Simulation summary

antifluorite Li2O, (111) surface plane, 21.4 Å film by HSE06@PBE => E_vac − E_CBM 0.9 eV
GaAlO3 (gallium aluminum oxide) (space group R3c, no. 161), (11-20) surface plane, 7.4 Å film by PBE => VBM depth below vacuum 7.0 eV
ZnMgSSe (space group P3m1, no. 156) by HSEsol => calculated Eg 2.9 eV
intermetallic Y2CoAgBi2 (space group R3m, no. 160) by PBEsol => V/N 24 Å3/atom
TaVF (tantalum vanadium fluoride) (space group Cm, no. 8), (010) surface plane, 7.6 Å film by LDA => mean nearest-neighbor separation 2.087 Å, distance between the top and bottom atomic planes of the slab 7.503 Å, closest atom–atom distance 2.037 Å
TaMoN2 (space group P63/mmc), neutral Ta-on-Mo antisite, 32-atom cell, from the pure elements by r²SCAN => energy of formation -1.3 eV
PdNiSi2 (palladium nickel silicide) (space group P21/m, no. 11), (010) surface plane, 6.7 Å film by LDA => mean nearest-neighbor separation 2.251 Å, distance between the top and bottom atomic planes of the slab 4.918 Å, closest atom–atom distance 2.179 Å
ScTaB2 (scandium tantalum boride) (space group Pmn21, no. 31), (100) surface plane, 7.8 Å film by PET-OMAD-S (machine-learned potential) => γ_surf 2.9 J/m2
GeScInSe4 (space group I-4m2) by PBEsol => lattice parameter along the a axis 5.484 Å, unit cell dimension c 10.94 Å, theoretical density 5.534 g/cc, mean nearest-neighbor separation 2.697 Å, average nearest-neighbor distance around Ge (CN = 6) 2.726 Å
zinc-blende GaP (space group F-43m), (110) surface, 11.7 Å film by PBEsol (remark: doubtful: it includes the strain energy of another functional's geometry) => γ_surf 0.9 J/m2; vs observed: surface energy 1.5 J/m² (single crystal, (110) face, indentation bend fracture)
zuktamrurite (FeP2), (010) surface plane, 8.4 Å film by PBEsol (remark: doubtful) => γ_surf 2.1 J/m2
intermetallic Ru2Ir2CuAl3 (space group I-4m2, no. 119), Ge_Al defect (site 2 of 2), 8.33% Ge by vdW-DF-C09 (remark: doubtful) => DOS near EF (about ±0.4 eV) 0.693 states/eV per atom
IrPd2NiSi2 (iridium palladium nickel silicide) (space group P3m1, no. 156), (11-20) surface plane, 7.9 Å film by PBEsol => mean nearest-neighbor separation 2.364 Å, distance between the top and bottom atomic planes of the slab 6.176 Å, closest atom–atom distance 2.322 Å
Al2Ga2P3Sb (space group R3m, no. 160), V_Sb[0] defect, 32-atom cell, from the pure elements by LDA (remark: doubtful) => energy of formation 1.9 eV
Nb2Hf2C2PN (space group I4/mmm, no. 139) by PBEsol => DOS near EF (about ±0.4 eV) 0.400 states/eV per atom
ScBAs2 (space group Cm), neutral As vacancy (site 3 of 6), 36-atom cell, from the pure elements by MACE-MPA-0 (machine-learned potential) => energy of formation 2.1 eV